Simulation summary

Within GLLB-SC, w-aluminum nitride is found to have a theoretical lowest direct band-gap energy E_dir of 6.286 eV. Experiment gives it a band gap of 6.2 eV (wurtzite, 300 K, direct).
Within r2SCAN, Pb2ScVO6 (Amm2, #38) (remark: without LO-TO splitting) is found to have a highest-frequency Γ mode without LO–TO splitting of 839 1/cm.
Within MACE-MPA-0 (machine-learned potential), Zr2SiPb (Pmn2_1, #31) (-1% uniaxial strain along [010]) is found to have an energy relative to the unstrained structure of 0.497 meV atom⁻¹ and a σ_uniaxial (tensile > 0) of -0.768 GPa.
Within r2SCAN, L12 Cu3Ag (Pm-3m) (-2% biaxial strain in the (001) plane) is found to have a V/N of 13 Å3/atom.